Calculated properties

crystal; system; theory; result
NiAl (CsCl prototype), Σ5 (310)[001] symmetric tilt GB, Mo on Ni site; most favorable segregation site, 1 solute per 0.78 nm²; r2SCAN meta-GGA; "minimum Mo-Al distance from the solute 2.62 Å; minimum Mo-Ni distance from the solute 2.83 Å; Hirshfeld magnetic moment of the molybdenum solute 0.00 μ_B; Mo solute Voronoi volume 14.4 Å3"
Mo substituting for Rh at the Σ3 (111)[1-10] symmetric tilt grain boundary in RhAl with the CsCl structure; most favorable segregation site, 1 solute per 0.61 nm²; r2SCAN meta-GGA; "minimum Mo-Al distance from the solute 2.72 Å; minimum Mo-Rh distance from the solute 3.13 Å; Hirshfeld magnetic moment of the molybdenum solute 0.00 μ_B; Mo solute Voronoi volume 16.4 Å3"